DFT results

PdIr2Zr in P4/mmm by DFT (r2SCAN) -> states at Fermi level with spin-orbit coupling 0.59 per eV per atom
Sn4Pd3Rh in Pm by DFT (r2SCAN) -> states at Fermi level with spin-orbit coupling 0.25 per eV per atom
Y4Sb2PS in P2/m by r2SCAN+rVV10 -> states at Fermi level with spin-orbit coupling 0.24 per eV per atom
Pa2RbCs2O7 in I4/mmm by DFT (r2SCAN) -> states at Fermi level with spin-orbit coupling 0.31 per eV per atom
Tl3Er5 in P63/mcm by DFT (r2SCAN) -> states at Fermi level with spin-orbit coupling 1.00 per eV per atom
Sn2MnTeO8 in Cmmm by r2SCAN+U -> states at Fermi level with spin-orbit coupling 0.10 per eV per atom
Sn4Cu2Y3 in C2/m by DFT (r2SCAN) -> states at Fermi level with spin-orbit coupling 0.28 per eV per atom
GaAuGe in F-43m by DFT (r2SCAN) -> states at Fermi level with spin-orbit coupling 0.29 per eV per atom
TaSeAt in F-43m by r2SCAN+rVV10 -> states at Fermi level with spin-orbit coupling 0.49 per eV per atom
Sn3Cu2La3 in Cmcm by DFT (r2SCAN) -> states at Fermi level with spin-orbit coupling 0.48 per eV per atom
CdMg3Ac4 in P4/mmm by DFT (r2SCAN) -> states at Fermi level with spin-orbit coupling 1.10 per eV per atom
ZrSc3Ag3Te8 in R-3m by r2SCAN+rVV10 -> states at Fermi level with spin-orbit coupling 0.02 per eV per atom